Calculations on C6H12N2O5S [P-1] with r2SCAN+rVV10 yield a 2p orbital population per N atom (occupied states) of 3.7, a normalized first moment of the occupied N 2p projected density of states about the VBM of -6.73 eV, a 3p orbital population per S atom (occupied states) of 1.2 and a normalized first moment of the occupied S 3p projected density of states about the VBM of -5.59 eV.

Calculations on Ag2MnGeTe4 [Pmn21] with r2SCAN+rVV10 yield a Pugh's ductility index (B/G) of 3.42, a compressional wave velocity of 3.27 km s⁻¹, a shear-wave speed cs of 1.50 km s⁻¹, a Debye sound velocity vD of 1.69 km s⁻¹, a TD of 161 K and a minimum phonon thermal conductivity of 0.36 W/m·K.

With DFT (r2SCAN), we obtain for CaLa4Y2 [R-3m] a C11 of 55.5 GPa, a C12 of 12.0 GPa, a C13 of 9.3 GPa, a C33 of 55.8 GPa, a C44 of 16.2 GPa and a C14 of 8.7 GPa.

With DFT (r2SCAN), we obtain for BaNi6As2 [P4/mmm] an average net Bader charge per Ba atom of 1.32 e, an average net Bader charge per Ni atom of 0.01 e and an average net Bader charge per As atom of -0.70 e.

With DFT (r2SCAN), we obtain for Pb5Ga3F19 [I4cm] a r2SCAN Eg w/o SOC of 5.35 eV.

Calculations on C6H14N4O8S2 [Cc] with hybrid DFT (HSE06) yield a calculated band gap of 4.65 eV.

Calculations on CoVAsO6 [P-31c] with r2SCAN+U yield a Vzz(Co) of 8.53 ×10²¹ V/m², an asymmetry parameter of the electric field gradient at Co of 0.00, a Co NQCC (absolute value) of 86.6 MHz, a highest Co NQR frequency of 18.6 MHz, a Vzz(V) of 2.68 ×10²¹ V/m² and an asymmetry parameter of the electric field gradient at V of 0.00.

With DFT (r2SCAN), we obtain for Y2CoZnC [P4/mmm] an interband contribution to ε2 at 3 eV of 11 and an interband contribution to ε2 at 5 eV of 5.0.

With r2SCAN+rVV10, we obtain for Ce4N2Te3 [Pnma] an average volume per atom of 27.3 Å³ per atom.

With r2SCAN + SOC, we obtain for BaSr4U3O14 [Cmce] a SOC-corrected r2SCAN band gap of 1.93 eV.

Calculations on TlPa2Cl8 [P-1] with r2SCAN+rVV10 yield a heat of formation of -2.10 eV/atom.

Calculations on Zn5Al [Amm2] with DFT (r2SCAN) yield an unscreened intraband plasma energy of 8.29 eV, a smallest eigenvalue of the unscreened plasma frequency tensor of 6.89 eV, a lowest volume plasmon energy Ep of 12.87 eV, a plasmonic quality factor −ε1/ε2 at 633 nm of 0.73, a solar absorptivity of the opaque material of 20 % and a VLT (10 nm film) of 6 %.